Calculations on an O atom (bonded to 2 Ga and 2 Zn; 2.81 Å from the defect) at an O vacancy holding one H (charge -1; as H on metal; the missing O was bonded to 2 Ga and 1 Zn; nearest metals Ga at 1.9 Å, Zn at 2.1 Å, Ga at 2.7 Å, Ga at 3.1 Å and Zn at 3.4 Å) in amorphous InGaZnO4 with LAK on r2SCAN geometries (remark: such values missed their lab check; a learned potential made the glass; it may ionize in a larger cell; metals trap two of the electrons, and in HSE06 such forms are almost never as stable as charge +1) yield a C_Q(¹⁷O) of 2.80 MHz.
Calculations on an O atom (bonded to 1 In and 2 Ga; 2.86 Å from the defect) at an O vacancy holding one H (charge +1; as H on metal; the missing O was bonded to 1 In, 1 Ga and 2 Zn; nearest metals Zn at 2.0 Å, Zn at 2.0 Å, In at 2.5 Å, Ga at 2.9 Å and Ga at 3.2 Å) in amorphous In-Ga-Zn oxide (In:Ga:Zn = 3:1:2) with HSE06 on r2SCAN geometries (remark: such values missed their lab check; a learned potential made the glass) yield a C_Q(¹⁷O) of 5.17 MHz.
With r2SCAN with semicore states, we obtain for an O atom (bonded to 3 In at 2.05 to 2.09 Å) in amorphous 3:1:1 indium-gallium-zinc oxide (pristine, quenched model 2) (remark: such values missed their lab check; a learned potential made the glass) a C_Q(¹⁷O) of 3.58 MHz.
With r2SCAN, we obtain for an O atom (bonded to 1 In and 2 Ga; 2.86 Å from the defect) at an O vacancy holding one H (charge +1; as H on metal; the missing O was bonded to 1 In, 1 Ga and 2 Zn; nearest metals Zn at 1.9 Å, Zn at 2.0 Å, Ga at 2.9 Å, Ga at 3.0 Å and In at 3.7 Å) in amorphous 4:2:3 indium-gallium-zinc oxide (remark: such values missed their lab check; a learned potential made the glass; includes a lasting rearrangement of the glass) a C_Q(¹⁷O) of 4.79 MHz and a η_Q of 0.77.
With HSE06 on r2SCAN geometries, we obtain for an O atom (bonded to 2 Ga and 1 Zn; 2.83 Å from the defect) at an O vacancy holding one H (charge +1; as H on metal; the missing O was bonded to 1 Ga and 2 Zn; nearest metals Ga at 1.8 Å, Zn at 2.0 Å, Zn at 2.5 Å, Zn at 3.5 Å and Zn at 3.7 Å) in amorphous In-Ga-Zn oxide (In:Ga:Zn = 1:1:2) (remark: such values missed their lab check; a learned potential made the glass) a C_Q(¹⁷O) of 5.88 MHz.
With HSE06 on r2SCAN geometries, we obtain for an O atom (bonded to 1 In and 3 Zn; 3.14 Å from the defect) at an O vacancy (charge 0; the missing O was bonded to 1 In and 3 Zn; nearest metals In at 1.9 Å, Zn at 2.0 Å, Zn at 2.5 Å, Zn at 2.6 Å and Zn at 3.3 Å) in amorphous In-Zn oxide (In:Zn = 1:2) (remark: such values missed their lab check; a learned potential made the glass; the structure isn't a minimum in HSE06; includes a lasting rearrangement of the glass) a C_Q(¹⁷O) of -2.28 MHz.
Calculations on an O atom (bonded to 3 Ga at 1.88 to 1.95 Å) (the lower in coupling of 2 such) in amorphous In-Ga-O with In:Ga = 1:5 (pristine, quenched model 2) with r2SCAN with semicore states (remark: such values missed their lab check; a learned potential made the glass) yield a C_Q(¹⁷O) of 4.28 MHz.
Calculations on an O atom (bonded to 3 In and 1 Ga; 3.97 Å from the defect) at interstitial H (charge -1; as a hydroxyl; nearest metals Ga at 2.4 Å, Ga at 2.7 Å, In at 2.7 Å, Ga at 2.8 Å and Ga at 3.1 Å) in amorphous 2:1:1 indium-gallium-zinc oxide with HSE06 on r2SCAN geometries (remark: such values missed their lab check; a learned potential made the glass; the structure isn't a minimum in HSE06; it may ionize in a larger cell; metals trap two of the electrons, and in HSE06 such forms are almost never as stable as charge +1) yield a C_Q(¹⁷O) of 0.64 MHz.
With HSE06 on r2SCAN geometries, we obtain for an O atom (bonded to 4 In; 3.33 Å from the defect) at interstitial H (charge +1; as a hydroxyl; nearest metals In at 2.6 Å, In at 2.7 Å, In at 2.8 Å, Ga at 3.0 Å and In at 3.2 Å) in amorphous 10:1:1 indium-gallium-zinc oxide (remark: such values missed their lab check; a learned potential made the glass; the sign means little, as η is near 1) a C_Q(¹⁷O) of -1.95 MHz.
Calculations on an O atom (bonded to 3 Ga; 3.16 Å from the defect) at an O vacancy holding two H (charge +2; as one H on metal and a hydroxyl; the missing O was bonded to 3 Ga; nearest metals Ga at 1.8 Å, Ga at 1.9 Å, Ga at 2.2 Å, Ga at 2.8 Å and Ga at 2.9 Å) in amorphous Ga2O3 with r2SCAN (remark: such values missed their lab check; a learned potential made the glass) yield a C_Q(¹⁷O) of 4.93 MHz and a η_Q of 0.33.
Calculations on an O atom (bonded to 2 Ga and 1 Zn; 3.05 Å from the defect) at an O vacancy (charge +2; the missing O was bonded to 1 Ga and 3 Zn; nearest metals Zn at 2.0 Å, Zn at 2.3 Å, Zn at 2.5 Å, Ga at 3.2 Å and Ga at 3.2 Å) in amorphous Ga-Zn-O with Ga:Zn = 1:1 with LAK on r2SCAN geometries (remark: such values missed their lab check; a learned potential made the glass; includes a lasting rearrangement of the glass) yield a C_Q(¹⁷O) of 4.71 MHz.
With r2SCAN, we obtain for an O atom (bonded to 2 In and 2 Zn; 3.78 Å from the defect) at an O vacancy (charge 0; the missing O was bonded to 1 Ga and 2 Zn; nearest metals Ga at 1.6 Å, Zn at 1.7 Å, Zn at 1.7 Å, Zn at 3.0 Å and Zn at 3.2 Å) in amorphous 5:1:3 indium-gallium-zinc oxide (remark: such values missed their lab check; a learned potential made the glass) a C_Q(¹⁷O) of 0.89 MHz and a η_Q of 0.28.
Calculations on an O atom (bonded to 4 Zn; 3.28 Å from the defect) at an O vacancy holding one H (charge +1; as H on metal; the missing O was bonded to 4 Zn; nearest metals Zn at 1.9 Å, Zn at 2.0 Å, Zn at 2.0 Å, Zn at 2.8 Å and Zn at 3.1 Å) in amorphous In-Zn oxide (In:Zn = 1:5) with r2SCAN (remark: such values missed their lab check; a learned potential made the glass) yield a C_Q(¹⁷O) of 1.83 MHz and a η_Q of 0.35.
With HSE06 on r2SCAN geometries, we obtain for an O atom (bonded to 3 In; 3.01 Å from the defect) at an O vacancy holding one H (charge -1; as H on metal; the missing O was bonded to 3 In and 1 Ga; nearest metals In at 1.7 Å, Ga at 2.2 Å, In at 2.2 Å, Ga at 2.5 Å and Ga at 3.5 Å) in amorphous In-Ga-O with In:Ga = 2:1 (remark: such values missed their lab check; a learned potential made the glass; metals trap two of the electrons, and in HSE06 such forms are almost never as stable as charge +1) a C_Q(¹⁷O) of 3.68 MHz.
With r2SCAN with semicore states, we obtain for an O atom (bonded to 2 In and 1 Ga at 1.86 to 2.16 Å) in amorphous In-Ga-Zn oxide (In:Ga:Zn = 2:2:1) (defect-free, quenched sample 2) (remark: such values missed their lab check; a learned potential made the glass) a C_Q(¹⁷O) of 4.44 MHz.
With r2SCAN, we obtain for an O atom (bonded to 3 Ga at 1.84 to 2.02 Å) in amorphous Ga-Zn oxide (Ga:Zn = 5:1) (defect-free, quenched sample 1) (remark: such values missed their lab check; a learned potential made the glass) a C_Q(¹⁷O) of -5.33 MHz and a η_Q of 0.83.
Calculations on an O atom (bonded to 1 In and 2 Zn; 3.74 Å from the defect) at an O vacancy holding one H (charge -1; as H on metal; the missing O was bonded to 1 In, 2 Ga and 1 Zn; nearest metals Ga at 1.3 Å, In at 1.7 Å, Zn at 2.7 Å, Ga at 3.1 Å and Zn at 3.3 Å) in amorphous 2:1:3 indium-gallium-zinc oxide with r2SCAN (remark: such values missed their lab check; a learned potential made the glass; metals trap two of the electrons, and in HSE06 such forms are almost never as stable as charge +1) yield a C_Q(¹⁷O) of 4.67 MHz and a η_Q of 0.21.
With r2SCAN, we obtain for an O atom (neighbours Ga at 1.88 Å (which has 4 O), Zn at 2.07 Å (4 O), In at 2.25 Å (6 O), In at 2.37 Å (5 O); 2.31 Å from the defect) at an O vacancy (charge +2; the missing O was bonded to 2 In and 1 Zn; nearest metals In at 2.1 Å, In at 2.4 Å, Zn at 2.7 Å, Ga at 3.1 Å and Zn at 3.4 Å) in amorphous In-Ga-Zn oxide (In:Ga:Zn = 2:1:2) (remark: such values missed their lab check; a learned potential made the glass) a C_Q(¹⁷O) of 3.14 MHz and a η_Q of 0.29.
With r2SCAN, we obtain for an O atom (bonded to 3 In and 1 Zn at 1.90 to 2.32 Å) in amorphous In-Zn-O with In:Zn = 1:1 (pristine, quenched model 4) (remark: such values missed their lab check; a learned potential made the glass) a C_Q(¹⁷O) of -2.69 MHz and a η_Q of 0.47.
With r2SCAN, we obtain for an O atom (bonded to 3 In and 1 Ga at 1.86 to 2.41 Å) in amorphous 3:2:1 indium-gallium-zinc oxide (pristine, quenched model 2) (remark: such values missed their lab check; a learned potential made the glass) a C_Q(¹⁷O) of -2.99 MHz and a η_Q of 0.42.
With r2SCAN, we obtain for an O atom (bonded to 2 In and 1 Ga; to 3 In and 1 Ga without the defect; 2.74 Å from the defect) at an O vacancy holding one H (charge +1; as H on metal; the missing O was bonded to 3 In and 1 Ga; nearest metals Ga at 1.7 Å, In at 2.2 Å, In at 2.5 Å, Ga at 3.3 Å and In at 3.4 Å) in amorphous In-Ga oxide (In:Ga = 3:1) (remark: such values missed their lab check; a learned potential made the glass) a C_Q(¹⁷O) of 4.35 MHz and a η_Q of 0.72.